First-principles data

* wurtzite AlN with Mg on 12.5% of the cation sites and Zr on 12.5% of the cation sites, with the dopants confined to every second basal plane, stress-free, Al36Mg6Zr6N48 cell: DFT-HSE06 (remark: the same calculation in r2SCAN+rVV10 missed its lab check) squared thickness-mode coupling factor k_t² 10.6 %
* wurtzite ZnO with indium substituted on 4.17% of cation sites and a compensating cation-vacancy concentration of 2.08% of cation sites, zero stress, one Zn45In2O48 special quasirandom structure (SQS): DFT-HSE06 (remark: not checked against measurements) squared thickness-mode coupling factor k_t² 13.4 %
* wurtzite AlN with 16.7% Zn and 16.7% Zr on the cation sublattice, zero stress, one Al32Zn8Zr8N48 special quasirandom structure (SQS): r²SCAN+rVV10 (remark: this method missed its lab check) squared thickness-mode coupling factor k_t² 11.8 %
* wurtzite Al0.67Sc0.33N with In on 12.5% of the cation sites, stress-free, one quasi-random Al26Sc16In6N48 cell: DFT-HSE06 (remark: the same calculation in r2SCAN+rVV10 missed its lab check) squared thickness-mode coupling factor k_t² 18.1 %